Computed values

When a H interstitial defect adjacent to Sn on a lattice site in diamond cubic silicon in Fd-3m (spin magnetic moments of 1 and 0 μB in charge states 0 and -1, respectively) is calculated with r²SCAN (remark: one charge is never the lowest (negative U); such barriers missed their lab check, and real ones can be far lower), the Marcus barrier for electron capture in charge state 0 is 0.28 eV and the Marcus barrier for valence-band hole capture by the -1 charge state is 0.24 eV.